formula	system	functional	remark	result
As substitutional at the In site of freestanding single-layer InSe	-	hybrid DFT (HSE06)	such values missed their lab check	ε(+2/+1) − E_v 0.19 eV; E_c − ε(+2/+1) 2.08 eV; position of the +2/+1 defect transition level relative to E_vac -6.24 eV; ε(+1/0) − E_v 0.70 eV; E_c − ε(+1/0) 1.57 eV; position of the +1/0 defect transition level relative to E_vac -5.74 eV
pair of neutral V and Pt atoms in vacuum	zero of energy at infinitely separated atoms, lowest electronic state obtained	scalar-relativistic CCSD(T)	not checked against measurements; lacks spin-orbit coupling, which matters here	V(r = 1 Å) 142.5 eV; V(r = 1.1 Å) 86.03 eV; V(r = 1.2 Å) 51.42 eV; V(r = 1.3 Å) 29.54 eV; V(r = 1.4 Å) 16.05 eV; V(r = 1.5 Å) 7.759 eV
amorphous In-Ga mixed oxide with a molar In-to-Ga ratio of 1:1	O atom (neighbours Ga at 1.81 Å (which has 5 O), In at 2.06 Å (5 O), In at 2.10 Å (5 O); 2.47 Å from the defect) at interstitial H (charge -1; as H on metal; nearest metals Ga at 1.7 Å, In at 2.0 Å, Ga at 3.3 Å, In at 3.3 Å and In at 3.4 Å)	HSE06 ΔSCF on r2SCAN geometries	not checked against measurements; a learned potential made the glass; usually not the lowest form at this charge; without the cell's charged background, about 0.2 eV higher per unit of positive charge	O 1s binding energy relative to the average for oxygen in the defect-free film -0.71 eV
a-Si3N4 surface bearing 4.3 NH2 groups and 4.3 NH groups per nm²	reaction NH2* + CF3C2H4SH → C3H4F3S* + NH3, 10 Pa gas pressure, 1.16 nm² cell	transition-state theory on ωB97M-V//r2SCAN+rVV10	r2SCAN+rVV10 missed its lab check on sticking probabilities; its edge-sharing tetrahedra may be unusually reactive; one patch of a glass that a learned potential made; the slab has a lower form	Arrhenius parameter E_a for the rate constant from the adsorbed state at 250 °C 1.02 eV; log10 of the surface reaction rate constant relative to the adsorbed state, k in s⁻¹, T = 250 °C 1.9; lg(k_rev/s⁻¹), T = 250 °C 0.7; log10 of the reaction probability per surface collision at 250 °C -9.2
pair of neutral Na and Lu atoms in vacuum	vs. E_cm, classical scattering on the repulsive part of V(r), lowest state found	scalar-relativistic MP2	not checked against measurements	momentum-transfer cross section at 100 eV 3.55 Å²; momentum-transfer cross section at 300 eV 2.04 Å²; momentum-transfer cross section at 1000 eV 1.06 Å²; momentum-transfer cross section at 3000 eV 0.529 Å²
clean (-111) surface of monoclinic HfO2	ordered monolayer of the amine C12H27N (R-NH2 → RNH2*, R = dodecyl), grafting density 2.29 molecules/nm², 1 per simulation cell	optB88-vdW on rev-vdW-DF2 geometries	this kind of calculation missed its lab check; such changes were mostly too negative	work function shift ΔΦ on coating (vacuum-level step, excluding band bending) -1.71 eV
surface-hydroxylated α-Al2O3(0001) with bridge-bonded OH at an areal density of 15.3 nm⁻²	band of the antisymmetric Si-Cl stretch of Cl bonded to Si (mixed with the skeletal bend at Si bonded to three Cl and O; 2 modes per cell) at the reacting site after the step O-H* + SiCl4 → O-SiCl3* + HCl, 1.4 nm² supercell	rev-vdW-DF2	the product may have lower forms	d_avg of the bonds involved in the stretching mode 2.079 Å
Al0.67Sc0.33N in the flat-layer P6_3/mmc-type hexagonal structure (planarity imposed), 8.33% of cation sites occupied by Ga	zero external stress, random alloy modelled by one Al28Sc16Ga4N48 SQS	r2SCAN+rVV10	-	unit-cell volume per cation site 21.99 Å3; ratio of lattice constants c/a 1.256
H-covered In0.25Ga0.75N(0001)-2×2 with N adatoms	reaction Mg(C5H5)2(g) + H* → MgC5H5* + C5H6(g) (exchange with a surface group; the molecule's C atom bonds to the surface group's H atom, and the rest of the molecule stays on the surface) at a surface N adatom, 1.11 nm² cell	RPBE//r2SCAN+rVV10	not checked against measurements; one random arrangement of the alloy	E_a from the adsorbed state 1.66 eV; transition state energy with respect to the isolated reactants 1.72 eV; reverse barrier (from the adsorbed state) 0.83 eV; effective energy barrier including the desorption step (largest climb from any state to any later state) 1.72 eV
amorphous mixed oxide of indium, gallium and zinc in the atomic proportions 2:1:1	In atom (bonded to 6 O; 3.38 Å from the defect) at interstitial H (charge -1; as H on metal; nearest metals Zn at 1.6 Å, In at 1.8 Å, In at 3.2 Å, In at 3.4 Å and Ga at 3.5 Å)	LAK on r2SCAN geometries	such values missed their lab check, which had only other elements; a learned potential made the glass; usually not the lowest form at this charge; includes a lasting rearrangement of the glass; the sign means little, as η is near 1	quadrupole coupling constant C_Q of ¹¹⁵In 209 MHz
gas-phase reaction Ir(MeCp)(chd) + NH3 → Ir(NH2)(chd) + MeCpH	chd: 1,3-cyclohexadiene	CCSD(T)//PBE0-D3(BJ)	not checked against measurements	ΔH(298 K) of reaction 193.6 kJ/mol
transition state of the gas-phase reaction Ru(C2H5)Cp(CO)2 + SiH(OSiH3)3 → RuHCp(CO)2 + Si(OSiH3)3(CH2CH3)	singlet path; second reactant: a molecular model of a hydride; surface modeled: silica	ωB97X-D3(BJ)	-	length of the forming Si–C bond 2.12 Å; Mayer's bond order for the nascent silicon-carbon bond 0.57